DFT results

Formula	System	Theory	Remark	Result
(100) 180° domain wall in orthorhombic Pca21 Hf0.5Zr0.5O2	with the tetragonal pattern kept and the polar layers in register, cations ordered in planes that alternate along c	PBEsol	not checked against measurements	EDW 219.2 mJ/m²; barrier for the whole wall to move one step with oxygen crossing the cation plane 876.2 mJ/m²; polarization jump across the wall, with O passing through the cation plane 134.1 μC/cm²
(010) 180° domain wall in orthorhombic Pca21 ZrO2	with the tetragonal pattern reversed and the polar layers shifted by half a cell, strained across the polar axis by -1.5% along a and 0% along b	LDA on r2SCAN+rVV10 geometries	not checked against measurements	EDW 193.3 mJ/m²; Em of the whole wall for one step, with O retained in its cation tetrahedron 239.0 mJ/m²
the 180° domain wall on (010) in polar orthorhombic (Pca21) HfO2	with the tetragonal pattern kept and the polar layers shifted by half a cell, strained across the polar axis by 0% along a and -3% along b	PBEsol	not checked against measurements	EDW 463.3 mJ/m²; Em of the whole wall for one step, with O retained in its cation tetrahedron 92.3 mJ/m²; change in polarization across the wall, with oxygen staying in its cation tetrahedron 119.1 μC/cm²